Within rev-vdW-DF2, CNH* dissociation into NH* and C* on the Al/Ru-terminated RuAl(110) surface is found to have a d<sub>TS</sub>(C-N), breaking bond of 1.81 Å, a magnitude of the imaginary vibrational wavenumber at the saddle point, slab kept rigid of 481 cm-1, a transition-state net Bader charge of the adsorbate of -1.54 e and a ZPE correction to the forward barrier of -0.01 eV.